Calculated properties

Task: estimate the HSE06@PBE result for a (11-20) slab of CdZnSe₂ (cadmium zinc selenide) (P3m1) (film thickness 6.2 Å).
Answer: valence band maximum below the vacuum level 6.46 eV

Task: estimate the GGA-PBE result for a sheet of Mo3Se2S4.
Answer: valence band maximum below the vacuum level 5.67 eV

Q: What does PBE+D3(BJ) give for a sheet of 3R-molybdenum(IV) selenide (1L)?
A: The valence band maximum below the vacuum level is 5.28 eV.

Q: What does HSE03 give for a (11-20) film of BeSiP2 (about 11 Å thick (on the ordered crystal's own axes), with Sb for the outermost P)?
A: The valence band maximum below the vacuum level is 5.25 eV.

Q: What does vdW-DF give for a sheet of PbFBr (P4/nmm) (1 layer)?
A: The valence band maximum below the vacuum level is 7.45 eV.

Task: estimate the GGA-PBE result for a (010) slab of Zn₄S₃Se (Cm) (film thickness 9.8 Å).
Answer: valence band maximum below the vacuum level 5.96 eV

Experimentally, SnO (P4/nmm) has an ionisation energy of 4.65 eV (film, p-type, measured in air, photoelectron spectroscopy in air).
Q: What does PBE+D3(BJ) give for a sheet of tetragonal tin(II) oxide (thickness of 2 layers)?
A: The valence band maximum below the vacuum level is 4.53 eV.

Q: What does HSE give for the (010) surface of Mg2SnS3 (Immm) (11.0 Å film)?
A: The valence band maximum below the vacuum level is 4.71 eV.

Q: What does PBE+D3(BJ) give for a sheet of 1T-HfSe2 (P-3m1) (2 layers)?
A: The valence band maximum below the vacuum level is 5.45 eV.

Q: What does LDA give for a sheet of Ga₆TeS₂Se₃ (remark: doubtful)?
A: The valence band maximum below the vacuum level is 5.97 eV.

Experiment gives ZnSe (F-43m) an ionisation energy of 6.7 eV (approximate value).
Task: estimate the GGA-PBEsol result for the (10-10) surface of wurtzite ZnSe (P63mc) (3.5 Å film).
Answer: valence band maximum below the vacuum level 5.72 eV

Q: What does SCAN give for a (010) slab of anticotunnite dirubidium sulfide (film thickness 5.0 Å)?
A: The valence band maximum below the vacuum level is 2.22 eV.